Task: estimate the BEEF-vdW + harmonic transition-state theory on rescaled rev-vdW-DF2 geometries and vibrations result for N out-diffusion at the Si-terminated tetragonal WSi₂(112) surface (the most weakly bound atom of an adsorbed layer of 9.7 N atoms/nm² (8 per cell), with the others left on the surface, from its most stable site up to 2.15 Å deep to that on the surface) (remark: not checked against measurements; the layer reconstructs the surface, and other reconstructions may be lower; the highest saddle may be that of a move along the surface).
Answer: log₁₀(k/s⁻¹) at 200 °C 3.3, log₁₀(k/s⁻¹) at 300 °C 5.1 and log₁₀(k/s⁻¹) at 400 °C 6.3